Computed values

Compound; Symmetry; Method; Result
Y4AuN3; No. 194; DFT-r2SCAN; "closest Y–N contact distance 2.40 Å; closest Y–Au contact distance 3.02 Å"
CeAuO; No. 129; DFT-r2SCAN; "closest Ce–O contact distance 2.33 Å; closest Au–Au contact distance 3.09 Å"